Calculated properties

r2SCAN + T-matrix and Boltzmann transport run on aluminium nitride (AlN), Ru_i center, charge state +2, free-carrier scattering neglected, defect concentration 1 × 10²⁰ cm⁻³, T = 300 K, RTA (remark: this method missed its lab check on dopants that give free carriers; the defect's scattering is probably a little low) finished: phonon frequency at 50% thermal conductivity accumulation = 3.1 THz, phonon MFP at 50% thermal conductivity accumulation = 380 nm